Simulation summary

When Ga4Sb3As7 [R3] is calculated with DFT-PBEsol, the energy of formation is 0.00 eV/atom.